First-principles data

- amorphous In-Ga-Zn oxide (In:Ga:Zn = 1:1:4), Zn atom (bonded to 4 O at 1.93 to 2.14 Å), defect-free, quenched sample 1: LAK on r²SCAN geometries (remark: such values missed their lab check; a learned potential made the glass) quadrupole coupling C_Q of ⁶⁷Zn 34.0 MHz
- InGaZnO4 with an amorphous structure, Zn atom (bonded to 4 O; 3.76 Å from the defect) at an O vacancy holding one H (charge -1; as H on metal; the missing O was bonded to 3 In and 1 Ga; nearest metals Ga at 2.0 Å, Ga at 2.2 Å, In at 2.3 Å, In at 2.3 Å and In at 2.9 Å): HSE06 on r²SCAN geometries (remark: such values missed their lab check; a learned potential made the glass; metals trap two of the electrons, and in HSE06 such forms are almost never as stable as charge +1; includes a lasting rearrangement of the glass) quadrupole coupling C_Q of ⁶⁷Zn -11.3 MHz
- a-In-Zn-O (cation ratio In:Zn = 5:1), Zn atom (bonded to 5 O; 2.90 Å from the defect) at interstitial H (charge -1; as H on metal; nearest metals In at 1.9 Å, In at 1.9 Å, Zn at 2.8 Å, Zn at 2.9 Å and In at 3.1 Å): HSE06 on r²SCAN geometries (remark: such values missed their lab check; a learned potential made the glass; usually not the lowest form at this charge; includes a lasting rearrangement of the glass) quadrupole coupling C_Q of ⁶⁷Zn -21.7 MHz
- a-In-Zn-O (cation ratio In:Zn = 1:2), Zn atom (bonded to 5 O at 1.94 to 2.11 Å), pristine structure from quench run 1: r²SCAN (remark: such values missed their lab check; a learned potential made the glass) quadrupole coupling C_Q of ⁶⁷Zn 10.8 MHz, field-gradient asymmetry η 0.48
- amorphous In-Ga-Zn-O (In:Ga:Zn = 1:3:2), Zn atom (bonded to 4 O; 3.83 Å from the defect) at an O vacancy holding one H (charge +1; as H on metal; the missing O was bonded to 1 In, 1 Ga and 2 Zn; nearest metals Ga at 1.7 Å, Zn at 2.1 Å, Zn at 2.3 Å, In at 2.8 Å and Ga at 3.5 Å): HSE06 on r²SCAN geometries (remark: such values missed their lab check; a learned potential made the glass) quadrupole coupling C_Q of ⁶⁷Zn 25.7 MHz
- amorphous In-Ga-Zn-O (In:Ga:Zn = 3:1:2), Zn atom (bonded to 4 O at 1.92 to 2.00 Å), pristine structure from quench run 2: LAK on r²SCAN geometries (remark: such values missed their lab check; a learned potential made the glass) quadrupole coupling C_Q of ⁶⁷Zn 10.3 MHz
- amorphous In-Zn oxide (In:Zn = 1:1), Zn atom (bonded to 4 O; 3.77 Å from the defect) at interstitial H (charge -1; as H on metal; nearest metals Zn at 1.6 Å, In at 1.9 Å, Zn at 2.4 Å, Zn at 2.7 Å and In at 2.8 Å): r²SCAN (remark: such values missed their lab check; a learned potential made the glass; usually not the lowest form at this charge) quadrupole coupling C_Q of ⁶⁷Zn 26.6 MHz, field-gradient asymmetry η 0.20
- amorphous In-Ga-Zn oxide (In:Ga:Zn = 4:2:3), Zn atom (bonded to 4 O; 3.02 Å from the defect) at interstitial H (charge -1; as H on metal; nearest metals In at 1.8 Å, Zn at 1.8 Å, Ga at 2.8 Å, In at 2.9 Å and Zn at 3.0 Å): HSE06 on r²SCAN geometries (remark: such values missed their lab check; a learned potential made the glass; usually not the lowest form at this charge) quadrupole coupling C_Q of ⁶⁷Zn 33.3 MHz
- amorphous In-Ga-Zn-O (In:Ga:Zn = 2:2:1), Zn atom (bonded to 5 O; to 6 O without the defect; 3.96 Å from the defect) at interstitial H (charge +1; as a hydroxyl; nearest metals In at 2.4 Å, In at 2.6 Å, Ga at 2.7 Å, In at 3.1 Å and In at 3.3 Å): LAK on r²SCAN geometries (remark: such values missed their lab check; a learned potential made the glass; includes a lasting rearrangement of the glass; the sign means little, as η is near 1) quadrupole coupling C_Q of ⁶⁷Zn 19.7 MHz
- amorphous In-Ga-Zn-O (In:Ga:Zn = 5:1:3), Zn atom (bonded to 4 O; 2.67 Å from the defect) at interstitial H (charge -1; as a hydroxyl; nearest metals Zn at 2.7 Å, In at 2.8 Å, In at 2.8 Å, In at 2.8 Å and Zn at 2.9 Å): LAK on r²SCAN geometries (remark: such values missed their lab check; a learned potential made the glass; it may ionize in a larger cell; metals trap two of the electrons, and in HSE06 such forms are almost never as stable as charge +1; includes a lasting rearrangement of the glass; the sign means little, as η is near 1) quadrupole coupling C_Q of ⁶⁷Zn 16.7 MHz
- amorphous In-Ga-Zn-O (In:Ga:Zn = 2:1:1), Zn atom (bonded to 5 O at 1.98 to 2.26 Å), pristine structure from quench run 4: LAK on r²SCAN geometries (remark: such values missed their lab check; a learned potential made the glass) quadrupole coupling C_Q of ⁶⁷Zn -14.0 MHz
- a-Ga-Zn-O (cation ratio Ga:Zn = 2:1), Zn atom (bonded to 4 O; 2.54 Å from the defect) at interstitial H (charge +1; as a hydroxyl; nearest metals Zn at 2.2 Å, Zn at 2.4 Å, Zn at 2.5 Å, Ga at 2.7 Å and Zn at 2.9 Å): HSE06 on r²SCAN geometries (remark: such values missed their lab check; a learned potential made the glass) quadrupole coupling C_Q of ⁶⁷Zn 23.4 MHz
- amorphous In-Ga-Zn-O (In:Ga:Zn = 1:1:2), Zn atom (bonded to 5 O; to 4 O without the defect; 2.55 Å from the defect) at an O vacancy holding two H (charge +2; as one H on metal and a hydroxyl; the missing O was bonded to 1 In, 1 Ga and 2 Zn; nearest metals In at 2.0 Å, Zn at 2.2 Å, Zn at 2.4 Å, Ga at 2.6 Å and Zn at 3.5 Å): HSE06 on r²SCAN geometries (remark: such values missed their lab check; a learned potential made the glass; includes a lasting rearrangement of the glass) quadrupole coupling C_Q of ⁶⁷Zn -24.5 MHz
- amorphous In-Ga-Zn-O (In:Ga:Zn = 3:2:1), Zn atom (bonded to 4 O; 2.67 Å from the defect) at interstitial H (charge -1; as H on metal; nearest metals In at 1.9 Å, In at 1.9 Å, Zn at 2.7 Å, In at 3.2 Å and In at 3.3 Å): LAK on r²SCAN geometries (remark: such values missed their lab check; a learned potential made the glass; usually not the lowest form at this charge) quadrupole coupling C_Q of ⁶⁷Zn 22.3 MHz
- a-In-Zn-O (cation ratio In:Zn = 1:3), Zn atom (bonded to 4 O; 3.12 Å from the defect) at an O vacancy (charge 0; the missing O was bonded to 1 In and 3 Zn; nearest metals Zn at 1.8 Å, Zn at 1.8 Å, Zn at 1.8 Å, In at 2.2 Å and Zn at 3.1 Å): r²SCAN (remark: such values missed their lab check; a learned potential made the glass; includes a lasting rearrangement of the glass) quadrupole coupling C_Q of ⁶⁷Zn 10.9 MHz, field-gradient asymmetry η 0.47
- a-Ga-Zn-O (cation ratio Ga:Zn = 1:5), Zn atom (bonded to 4 O; 3.67 Å from the defect) at interstitial H (charge -1; as a hydroxyl; nearest metals Zn at 2.4 Å, Zn at 2.4 Å, Zn at 2.6 Å, Zn at 2.6 Å and Zn at 3.3 Å): HSE06 on r²SCAN geometries (remark: such values missed their lab check; a learned potential made the glass; it may ionize in a larger cell; metals trap two of the electrons, and in HSE06 such forms are almost never as stable as charge +1; includes a lasting rearrangement of the glass) quadrupole coupling C_Q of ⁶⁷Zn -25.4 MHz
- amorphous In-Zn oxide (In:Zn = 1:5), Zn atom (bonded to 4 O; 3.45 Å from the defect) at interstitial H (charge +1; as a hydroxyl; nearest metals Zn at 2.5 Å, Zn at 2.5 Å, Zn at 2.6 Å, Zn at 2.7 Å and Zn at 2.8 Å): r²SCAN (remark: such values missed their lab check; a learned potential made the glass; includes a lasting rearrangement of the glass) quadrupole coupling C_Q of ⁶⁷Zn -13.4 MHz, field-gradient asymmetry η 0.76
- amorphous In-Ga-Zn-O (In:Ga:Zn = 2:1:3), Zn atom (bonded to 5 O; 2.57 Å from the defect) at interstitial H (charge -1; as a hydroxyl; nearest metals Zn at 2.5 Å, Zn at 2.5 Å, Zn at 2.6 Å, In at 2.7 Å and In at 2.7 Å): r²SCAN (remark: such values missed their lab check; a learned potential made the glass; metals trap two of the electrons, and in HSE06 such forms are almost never as stable as charge +1; includes a lasting rearrangement of the glass) quadrupole coupling C_Q of ⁶⁷Zn -28.7 MHz, field-gradient asymmetry η 0.72
- a-In-Zn-O (cation ratio In:Zn = 2:1), Zn atom (bonded to 5 O; to 4 O without the defect; 2.47 Å from the defect) at interstitial H (charge -1; as a hydroxyl; nearest metals Zn at 2.5 Å, Zn at 2.6 Å, In at 2.6 Å, In at 2.6 Å and In at 2.8 Å): LAK on r²SCAN geometries (remark: such values missed their lab check; a learned potential made the glass; it may ionize in a larger cell; metals trap two of the electrons, and in HSE06 such forms are almost never as stable as charge +1; includes a lasting rearrangement of the glass) quadrupole coupling C_Q of ⁶⁷Zn 17.0 MHz
- amorphous In-Ga-Zn-O (In:Ga:Zn = 2:1:2), Zn atom (with a share of the trapped electrons; neighbours O at 1.97, 2.02 and 2.19 Å; nearest metal Ga at 2.55 Å; 1.58 Å from the defect) at an O vacancy (charge 0; the missing O was bonded to 1 In, 1 Ga and 1 Zn; nearest metals Ga at 1.5 Å, Zn at 1.6 Å, In at 2.2 Å, Zn at 3.3 Å and Zn at 3.4 Å): HSE06 on r²SCAN geometries (remark: such values missed their lab check; a learned potential made the glass) quadrupole coupling C_Q of ⁶⁷Zn 20.6 MHz, field-gradient asymmetry η 0.58